First-principles data

When a surface Ga atom (bonded to 5 O and F; 2.9 Å below the surface's top heavy atom; one of 4 alike) of fluorinated β-Ga2O3(010), with 2.9 terminal F and 8.7 bridging F per nm² is calculated with r2SCAN on r2SCAN+rVV10 geometries (remark: the surface is metastable, as it has a lower form), the Bader atomic charge q(Ga) in the electronic ground state is 2.02 e and the Bader charge on Ga in the core-hole state, including the charge of the hole is 2.43 e. We ran DFT-r2SCAN on the Rh(Ga) defect in InGaZnO4 (P2/m) (+2 charge state, Ga and Zn arranged in ordered rows) and found that its average partial charge from Bader analysis of 2 gallium atoms 3.4 Å away from the defect center is 1.93 e, its average partial charge from Bader analysis of 4 zinc atoms 3.4 Å away from the defect center is 1.35 e and its In Bader charge (one atom, 3.7 Å from the defect center) is 1.95 e.